formula; symmetry; method; transverse speed of sound in a polycrystal [km/s]; elastic Debye temperature [K]
Ca₆Ir₆Al₂Ga; Immm; PET-OMat-S (machine-learned potential); 2.198; 266.2
Mg₃CdHgSeTe₄; P1; PET-OMat-S+D3(BJ) (machine-learned potential); 1.567; 165.2
CaMgGe4O10; Pmc21; rigid-ion Morse (force field); 3.940; 594.2
In₂TaNbO₈; P2; SevenNet-0 (machine-learned potential); 2.842; 408.6
Y₃LuNi₁₆Cd₄; P4̄3m; MACE-MPA-0 (machine-learned potential); 2.566; 350.1
Sr4CaCdAl14; I-42m; SevenNet-0 (machine-learned potential); 2.197; 255.7
Zr₄Ti₂NbBi; Amm2; HSE06; 2.152; 260.8
SrCd6ZnAg3; Amm2; r2SCAN; 1.225; 147.4